First-principles data

Calculations on CuGePSe (R3m, rhombohedral) with r2SCAN yield an energy of the cheapest swap of two unlike atoms of 0.55 eV.
With r²SCAN+rVV10, we obtain for wurtz-stannite Ag2CdSiS4 an energy of the cheapest swap of two unlike atoms of 0.22 eV.
Calculations on Fe5Co2 (C2/m, monoclinic) (elements: metals) with r2SCAN yield an energy of the cheapest swap of two unlike atoms of 0.00 eV.
With r²SCAN+rVV10, we obtain for ordered MgTe0.25Se0.75 (R3m, rhombohedral) (remark: another defect is cheaper) an energy of the cheapest swap of two unlike atoms of 6.64 eV.
Calculations on ZrCu6Si2 (P4/mmm, tetragonal) with r2SCAN yield an energy of the cheapest swap of two unlike atoms of 0.31 eV.
With r2SCAN, we obtain for AgMg2GaS4 (I-42m, tetragonal) an energy of the cheapest swap of two unlike atoms of 0.52 eV.
With r2SCAN, we obtain for In2TeSe2 (I41md) (remark: another defect is cheaper) an energy of the cheapest swap of two unlike atoms of 3.85 eV.
Calculations on Na8Sr (I4/mmm, tetragonal) with r2SCAN yield an energy of the cheapest swap of two unlike atoms of 0.05 eV.
Calculations on Cu2AlBS4 (I-4) with r2SCAN yield an energy of the cheapest swap of two unlike atoms of 0.45 eV.
With r2SCAN, we obtain for Mn2Pd7Sn3 (I4/mmm, tetragonal) an energy of the cheapest swap of two unlike atoms of -0.16 eV.
With r2SCAN, we obtain for MgSnO3 (R3c, rhombohedral) (elements: metals) an energy of the cheapest swap of two unlike atoms of 0.81 eV.
Calculations on K3AuTe (Cmcm) with r2SCAN yield an energy of the cheapest swap of two unlike atoms of 0.48 eV.